Computed values

When the gas-phase dissociation In(EtCp)Me → In(EtCp) + CH3 is calculated with PBE0-D3(BJ)//ωB97X-D3(BJ) (remark: not checked against measurements), the bond dissociation energy (BDE) at 0 K is 0.27 eV.

When a surface O atom (bonded to H and Si, and to Ru of the adsorbate; level with the adsorbate-free surface's top heavy atom) beside the adsorbed product of the step O-H* + Ru(EtCp)(dmpd) → O-Ru(EtCp)* + Hdmpd (dmpd = 2,4-dimethylpentadienyl) on α-cristobalite SiO2(101) with 4.9 single silanols per nm² (coverage 0.61 per nm²) is calculated with r2SCAN on r2SCAN+rVV10 geometries (remark: the product may have lower forms), the net Bader charge of the oxygen atom in the ground state is -1.51 e and the Bader atomic charge q(O) in the core-hole final state, hole charge counted is -0.92 e.

When interstitial H near the a-HfO2/a-In3GaZn2O8 interface (amorphous In3GaZn2O8 layer, 0.8 Å away from interface 2, bonded to 1 oxygen when the charge is +1 and to 1 indium when it is -1) is calculated with HISS (remark: one site in one model; one charge is only metastable; the same calculation in HSE06 missed its lab check), the E(+1/-1) − E_V, with E_V of amorphous In3GaZn2O8 is 4.11 eV.

We ran RPBE//rev-vdW-DF2 on the reaction N2H4* + O* → NH2NH* + OH* on Ru(0001) precovered with 5.9 O per nm² (1.02 nm² cell) and found that its reverse reaction barrier with respect to separately adsorbed products is 0.41 eV and its difference in gas-referenced transition-state energy between the covered and clean surfaces (covered − clean) is 0.43 eV.

We ran r2SCAN + T-matrix and Boltzmann transport on Ni on Al's site in alpha-Al2O3 in R-3c (charge -1, 2 unpaired electrons, no free-carrier scattering, 1e20 defects/cm³, averaged over directions) (remark: this method missed its lab check on dopants that give free carriers; leaves out scattering by the defect's spin or reorientation) and found that its lattice thermal conductivity at 300 K with defect scattering from the mass difference only is 36.0 W m-1 K-1.

We ran r²SCAN on Au_{i} in 4H-CSi (remark: the guest may have taken a host atom's site; this charge state isn't settled) and found that its r_min(Au–C), charge state q = +3 is 2.07 angstrom.

When pseudomorphic Cu/Pd(110) is calculated with r2SCAN+rVV10, the equibiaxial mismatch strain ε_xx = ε_yy relative to the film's own fcc (110) (tensile > 0) is 9.3 %.

We ran vdW-DF2 on H2S adsorbed on bare Co(0001) (coverage 1.19 per nm², reacted: split into S (on Co) and 2 × H (on Co), 2 S-H bonds opened) (remark: the same calculation in r2SCAN+rVV10 missed its lab check; other products may be lower) and found that its reactive adsorption energy from the gas (negative if exothermic) is -1.90 eV.